DFT results

CdLaY (Cmcm); DFT-r2SCAN; mean atomic volume 30 Å^3/atom
Ta3TiN2 (P3m1); optPBE-vdW; mean atomic volume 13 Å^3/atom
CoNi2Zn3 (P4/mmm); DFT-HSE06; mean atomic volume 12 Å^3/atom
GaBiO4 (Cmmm); DFT (LDA); mean atomic volume 12 Å^3/atom